- an extra B atom in amorphous Ti60Ni40, in one cell, at the highest saddle of the easiest endless path, with nearby atoms Ni 1.88, Ni 1.93, Ti 2.17, Ti 2.23, Ti 2.25, Ti 2.41 Å away: r2SCAN meta-GGA (remark: a learned potential made the glass; no mode is imaginary here, as the unstable one also moves the host) lowest of the three B vibrational frequencies with host atoms fixed 386 cm^-1, median of the three boron vibration frequencies in the frozen-host approximation 497 cm^-1, B vibrational frequency (frozen host, highest of three modes) 701 cm^-1
- the transition state for diffusion of B into the Co/Si-terminated CoSi2(110) surface, 1.2 B atoms/nm², between its most stable site on the surface and that up to 2.15 Å deep: rev-vdW-DF2 B vibrational frequency (lower of two transverse modes, frozen lattice) 487 cm^-1, higher of the two B vibrational frequencies perpendicular to the path (host atoms fixed) 723 cm^-1
- atomic B adsorbate on the Al-terminated NiAl (100) facet, 1.5 boron atoms per square nanometre, energetically most favourable site: rev-vdW-DF2 lowest of the three vibrational frequencies of B (host atoms fixed) 370 cm^-1, frequency ν of the second stiffest of the three localized B modes with the host held fixed 579 cm^-1, B vibrational frequency (highest of three modes, frozen lattice) 583 cm^-1
- interstitial boron just below the tungsten (110) surface, 1.8 boron atoms per nm², in the most stable of the sites lying 2.15 to 4.3 Å under the surface: rev-vdW-DF2 lowest of the three vibrational frequencies of B (host atoms fixed) 616 cm^-1, frequency ν of the second stiffest of the three localized B modes with the host held fixed 632 cm^-1, B vibrational frequency (highest of three modes, frozen lattice) 993 cm^-1